DFT results

DFT (r2SCAN) gives SrPbZr$_{2}$Se$_{6}$ [Pmn2$_{1}$] (remark: doubtful: the cell and its end members may not have kept one structure) a ΔE$_{mix}$ vs. Pnma SrZrSe$_{3}$ and Pnma PbZrSe$_{3}$ of 22.57 meV per atom.